DFT results

gaseous MoOFCl, name: chlorofluorooxomolybdenum / binary-encounter-Bethe (BEB) theory on Hartree-Fock orbitals with an ωB97M-V threshold (remark: not checked against measurements; Hartree-Fock's electronic state may differ from DFT's) / electron-impact TICS at 70 eV: 8.69 Å² / electron-impact TICS at 100 eV: 8.83 Å² / electron-impact TICS at 200 eV: 7.50 Å² / electron-impact TICS at 500 eV: 4.66 Å² / electron-impact TICS at 1000 eV: 2.90 Å²
gaseous TiCl3, name: titanium trichloride / binary-encounter-Bethe (BEB) theory on Hartree-Fock orbitals with an ωB97M-V threshold (remark: not checked against measurements; Hartree-Fock's electronic state may differ from DFT's) / electron-impact TICS at 70 eV: 12.5 Å² / electron-impact TICS at 100 eV: 12.0 Å² / electron-impact TICS at 200 eV: 9.42 Å² / electron-impact TICS at 500 eV: 5.48 Å² / electron-impact TICS at 1000 eV: 3.31 Å²